First-principles data

PBE0-D3(BJ) on r2SCAN+rVV10 geometries gives the reaction La-O + HBr → La-Br + H-O of one molecule with one La-O bond in a-LaAlO$_{3}$ (at one 2.32 Å bond picked for a low product, with the attacked La bonded to 6 O, and the leaving O to 4 La at angles of 108°, 112° and 126° to the bond) (remark: a learned potential made the glass; the molecule falls apart with no barrier; the attacked bond doesn't fully break) a calculated zone-center band gap of the reacted supercell of 5.87 eV.

PBE0-D3(BJ) on r2SCAN+rVV10 geometries gives the reaction Si-CH3 + H2S → Si-SH + CH4 of one molecule with one Si-CH3 bond in amorphous Si$_{40}$C$_{44}$H$_{60}$ (SiC:H, [H] = 42 at.%) (at one 1.89 Å bond picked as typical, with the attacked Si bonded to 4 C, and the leaving C to 3 H and 1 Si at angles of 111°, 111° and 112° to the bond) (remark: the glass is a bond-switching model) a calculated band gap E$_{g}$ at Γ of the pristine host (no molecule present) of 4.67 eV, a calculated zone-center band gap of the supercell with the intact molecule next to the reaction site of 4.69 eV, a calculated E$_{g}$ (Γ point, TS) of 3.92 eV and a calculated zone-center band gap of the reacted supercell of 4.66 eV.

PBE0-D3(BJ) on r2SCAN+rVV10 geometries gives the reaction La-O + HCl → La-Cl + H-O of one molecule with one La-O bond in a-La$_{2}$O$_{3}$ (at one 2.33 Å bond picked for a low transition state, with the attacked La bonded to 5 O, and the leaving O to 3 La at angles of 104° and 141° to the bond) (remark: a learned potential made the glass; the molecule falls apart with no barrier; the attacked bond doesn't fully break) a calculated zone-center band gap of the reacted supercell of 5.57 eV.

PBE0-D3(BJ) on r2SCAN+rVV10 geometries predicts that the reaction W-O + H2O → W-OH + H-O of one molecule with one W-O bond in a-WO$_{3}$ (at one 1.83 Å bond picked as typical, with the attacked W bonded to 6 O, and the leaving O to 2 W at an angle of 112° to the bond) (remark: a learned potential made the glass; its cells are open ones, with large voids) has a calculated band gap E$_{g}$ at Γ of the pristine host (no molecule present) of 4.34 eV and a calculated zone-center band gap of the supercell with the intact molecule next to the reaction site of 4.31 eV.

r2SCAN+rVV10 gives the reaction Si-CH3 + HBr → Si-Br + CH4 of one molecule with one Si-CH3 bond in porous organosilicate glass (SiCOH) with two methyl groups to three Si (modelled as Si27C18O45H54) (at one 1.84 Å bond picked as typical, with the attacked Si bonded to 3 O and 1 C, and the leaving C to 3 H and 1 Si at angles of 110°, 111° and 111° to the bond) (remark: the glass is a bond-switching model) a calculated band gap E$_{g}$ at Γ of the pristine host (no molecule present) of 6.24 eV, a calculated zone-center band gap of the supercell with the intact molecule next to the reaction site of 6.12 eV, a calculated E$_{g}$ (Γ point, TS) of 4.25 eV and a calculated zone-center band gap of the reacted supercell of 6.10 eV.

r2SCAN+rVV10 gives the reaction Ti-O + NH3 → Ti-NH2 + H-O of one molecule with one Ti-O bond in amorphous SrTiO3 (at one 1.83 Å bond picked as typical, with the attacked Ti bonded to 5 O, and the leaving O to 2 Ti and 2 Sr at angles of 90°, 94° and 129° to the bond) (remark: a learned potential made the glass; the attacked bond doesn't fully break) a calculated E$_{g}$ (Γ point, TS) of 3.50 eV and a calculated zone-center band gap of the reacted supercell of 3.37 eV.

PBE0-D3(BJ) on r2SCAN+rVV10 geometries predicts that the reaction Zn-O + HCl → Zn-Cl + H-O of one molecule with one Zn-O bond in a-ZnSnO$_{3}$ (at one 2.01 Å bond picked for a low transition state, with the attacked Zn bonded to 4 O, and the leaving O to 2 Sn and 1 Zn at angles of 98° and 132° to the bond) (remark: a learned potential made the glass) has a calculated band gap E$_{g}$ at Γ of the pristine host (no molecule present) of 3.13 eV.

PBE0-D3(BJ) on r2SCAN+rVV10 geometries predicts that the reaction Si-C + HCl → Si-Cl + H-C of one molecule with one Si-C bond in H-containing amorphous SiOCN (11 at.% H, simulated as Si$_{40}$O$_{40}$N$_{18}$C$_{10}$H$_{14}$) (at one 2.03 Å bond picked for a low transition state, with the attacked Si bonded to 1 O, 1 N and 2 C, and the leaving C to 4 Si at angles of 99°, 115° and 116° to the bond) (remark: the glass is a bond-switching model; the highest of 2 saddles) has a calculated E$_{g}$ (Γ point, TS) of 5.59 eV.